DFT results

formula; system; functional; remark; isotropic ⁶⁹Ga hyperfine coupling a [MHz]; axial ⁶⁹Ga hyperfine coupling b (A∥ = a + 2b) [MHz]
α-GaN; Ga-site Ir (Ir_Ga), charge -1, spin 3/2, about C3v symmetry, nucleus: Ga with 4 N at 1.95 Å, 5.25 Å from the atom with the most spin; PBEsol on HSE06 geometries; the isotropic part lacks core polarization; 10.5; 0.49